Simulation summary

Within GAM, monoclinic In₅GaN₂As₄ (Cm) (ε_biax = -3% in the (010) plane) is found to have a volume of 24 Å³ per atom.